Compound & Space group & Case & Functional & Remark & Highest-frequency Γ mode without LO–TO splitting [cm^-1] \\
\hline
Ga$_3$NAs$_2$ & I$\bar{4}$m2 & - & r2SCAN & without LO-TO splitting & 452 \\
AuB3O6 & C2 & - & MACE-MPA-0 (machine-learned potential) & without LO-TO splitting & 1356 \\
hexagonal close-packed Ni & - & under biaxial strain of -1.5% in the (0001) plane & PBEsol & without LO-TO splitting & 307 \\
WSe2 & - & sheet, +0.5% biaxial strain in its plane & Stillinger-Weber (force field) & without LO-TO splitting & 364 \\